Computed values

HSE06 on r²SCAN geometries run on amorphous phase of In-Ga-Zn-O with 1:2:1 cation stoichiometry, O atom (bonded to 2 In and 2 Zn; 2.98 Å from the defect) at an O vacancy holding two H (charge +2; as one H on metal and a hydroxyl; the missing O was bonded to 2 Ga and 1 Zn; nearest metals Ga at 1.7 Å, Zn at 2.1 Å, Ga at 2.9 Å, Ga at 3.1 Å and Zn at 3.3 Å) (remark: such values missed their lab check; a learned potential made the glass; includes a lasting rearrangement of the glass) finished: ¹⁷O C_Q = 1.85 MHz
r2SCAN run on amorphous phase of In-Ga-Zn-O with 2:1:1 cation stoichiometry, O atom (bonded to 2 In and 1 Ga; 3.79 Å from the defect) at an O vacancy with one H 3.1 Å away (charge -1; as H on metal; the missing O was bonded to 1 Ga and 2 Zn; the metals nearest to the vacant site are Zn at 1.6 Å, Ga at 1.6 Å, Zn at 2.2 Å, Zn at 2.6 Å and In at 3.3 Å) (remark: such values missed their lab check; a learned potential made the glass; the structure isn't a minimum in HSE06; it may ionize in a larger cell; metals trap two of the electrons, and in HSE06 such forms are almost never as stable as charge +1) finished: ¹⁷O C_Q = 4.98 MHz, asymmetry η_Q of the quadrupole coupling tensor = 0.69
r2SCAN run on amorphous Ga2O3, O atom (bonded to 3 Ga; to 2 Ga without the defect; 3.02 Å from the defect) at interstitial H (charge +1; as a hydroxyl; nearest metals Ga at 2.4 Å, Ga at 2.5 Å, Ga at 2.8 Å, Ga at 3.0 Å and Ga at 3.1 Å) (remark: such values missed their lab check; a learned potential made the glass; includes a lasting rearrangement of the glass) finished: ¹⁷O C_Q = 5.77 MHz, asymmetry η_Q of the quadrupole coupling tensor = 0.49
r2SCAN run on amorphous gallium zinc oxide with an atomic Ga:Zn ratio of 2:1, O atom (bonded to 2 Ga and 1 Zn; 3.47 Å from the defect) at an O vacancy holding one H (charge +1; as H on metal; the missing O was bonded to 2 Ga and 1 Zn; nearest metals Zn at 1.7 Å, Ga at 1.8 Å, Ga at 3.1 Å, Ga at 3.3 Å and Ga at 3.3 Å) (remark: such values missed their lab check; a learned potential made the glass) finished: ¹⁷O C_Q = 5.16 MHz, asymmetry η_Q of the quadrupole coupling tensor = 0.29